{"compound": "CaLaIrCu intermetallic", "space_group": "Amm2", "method": "r²SCAN", "average volume per atom [Å3/atom]": 23.8}